DFT results

compound; space group; system; functional; remark; result
W2TaHf; R3m; -; r²SCAN; -; mean atomic volume 18.3 Å³ per atom
Re3WZr2; P63/mmc; -; GGA-PBEsol; -; mean atomic volume 17.4 Å³ per atom
Pd5CoSi3; Amm2; -; r²SCAN; -; "G 55 GPa; E-modulus 149 GPa"
SnZnSiO5; C2/c; -; r2SCAN+rVV10; -; "ρ_calc 4.94 g/cm³; energy of cohesion 5.28 eV/atom"
alpha-NbO2; I41/a; element: Li; r²SCAN; -; "mean binding energy of lithium atoms in the host's interstices 0.83 eV; average Li intercalation voltage 0.83 V; volume expansion upon Li insertion 2.7 %; moles of Li atoms taken up per mole of host formula units 0.25; ΔE vs. competing phases (Li-filled host) 97 meV per atom"
AlMgCaNaSi4O12; C2; -; r²SCAN; -; mean atomic volume 10.5 Å³ per atom
Ba2CuO5B; C2/m; -; r²SCAN; -; formation energy per atom -2.35 eV/atom
Y2C3Sb; Pc; -; r2SCAN+rVV10; -; mean atomic volume 18.0 Å³ per atom
Sr2B; Cmcm; -; r²SCAN; -; calculated energy gap 0.00 eV
Be8Co4Sc; I4/mmm; -; a learned potential, on a structure that the potential relaxed and DFT didn't; -; "MLIP-relaxed volume (no DFT relaxation) 9.47 Å³ per atom; MLFF formation energy E_form of the MLFF-optimised structure without DFT re-optimisation -0.247 eV/atom; machine-learned force field energy above the hull of competing phases (MLFF-optimised geometry, not optimised by DFT) 48 meV per atom"
VNb2O7; P21/c; -; r2SCAN+U+rVV10; the magnetic order is undecided; net spin moment 0.10 Bohr magnetons per atom
BaLaMnF7; P212121; -; r2SCAN+U; -; "largest atom-resolved magnetic moment 4.27 μB; saturation magnetization 0.00 T; energy of the lowest non-ferromagnetic order relative to the ferromagnetic state -3 meV per magnetic atom"
ZnSr4O5; Pmc21; nonmagnetic calculation; r²SCAN; -; "ρ_calc 5.25 g/cm³; energy of cohesion 4.98 eV/atom"
Rh2AlFeO6; P-6m2; -; r2SCAN+U; -; mean atomic volume 10.3 Å³ per atom
HfMnCu2S4; Pc; -; r2SCAN+rVV10; -; "largest atom-resolved magnetic moment 4.17 μB; saturation magnetization 0.00 T; energy of the lowest non-ferromagnetic order relative to the ferromagnetic state -52.2 meV per magnetic atom"
CuHfF2; P2/c; no spin; r²SCAN; -; mean atomic volume 13.0 Å³ per atom
TiGa2O2; P2/m; -; r²SCAN; the magnetic order is undecided; net spin moment 0.03 Bohr magnetons per atom
SnZn3O; Pm-3m; -; r2SCAN+rVV10; -; formation energy per atom -0.17 eV/atom
Mo4Fe4Li3NaO20; Cm; -; r2SCAN+U; -; mean atomic volume 13.3 Å³ per atom
TeSe2; P-3m1; -; r2SCAN+rVV10; -; "G 19 GPa; E-modulus 47 GPa"
CoNi; P-6m2; u: 4.0, double counting: fixed, bands: pbesol, kelvin: 600; PBEsol+DMFT at 600 K with U = 4 eV and a fixed double counting, paramagnetic; -; "calculated paramagnetic-phase band gap from dynamical mean-field theory 0.0 eV; DMFT mass enhancement 1/Z 1.76; Sommerfeld parameter γ per f.u. in dynamical mean-field theory (DMFT) 29.6 mJ/(mol K²); largest long-lived local moment along one axis in paramagnetic DMFT 0.85 μB; maximum instantaneous local moment along a single axis (DMFT) 1.64 μB"
Ti3CdC2; P63/mmc; -; r²SCAN; -; "G 89.6 GPa; E-modulus 224 GPa"
Nb2FeCo; P2; -; r²SCAN; -; "ρ_calc 8.45 g/cm³; formation energy with respect to competing phases 38 meV per atom; energy of cohesion 5.64 eV/atom; total DOS at the Fermi energy 0.85 per eV per atom"
AgCaSrF5; P212121; -; r²SCAN; -; "ρ_calc 4.83 g/cm³; formation energy with respect to competing phases 45 meV per atom; energy of cohesion 4.82 eV/atom"
Co3ThY; Immm; -; r²SCAN; -; formation energy per atom -0.09 eV/atom
V2In4Fe8CaO24; P-3m1; -; r2SCAN+U; -; "largest atom-resolved magnetic moment 3.85 μB; saturation magnetization 0.00 T; energy of the lowest non-ferromagnetic order relative to the ferromagnetic state -192 meV per magnetic atom"
O'-form P2O5; -; -; r²SCAN; -; ε∞ (r2SCAN) 2.58
Co7Ge2; Im-3m; -; r²SCAN; -; net spin moment 1.28 Bohr magnetons per atom
K2RuO2; P-42m; -; r²SCAN; -; net spin moment 0.00 Bohr magnetons per atom
Mo3CoMgLiN6; P-6c2; -; r²SCAN; -; "ρ_calc 6.75 g/cm³; energy of cohesion 5.19 eV/atom; total DOS at the Fermi energy 0.123 per eV per atom"
BaMnO2; Pnma; -; r2SCAN+U; -; net spin moment 0.00 Bohr magnetons per atom
Pb4Tl2Cs3; Immm; -; r²SCAN; -; formation energy per atom -0.26 eV/atom